ordered LiI0.5Cl0.5 in P4/mmm, tetragonal by DFT-PBE (remark: doubtful: the cell and its end members may not have kept one structure) -> LiCl–LiI mixing energy (Fm-3m endmembers as reference) 74.80 meV/atom
ordered LiI0.75Cl0.25 in Pm-3m, cubic by DFT (r2SCAN) (remark: doubtful: the cell and its end members may not have kept one structure) -> LiCl–LiI mixing energy (Fm-3m endmembers as reference) 55.54 meV/atom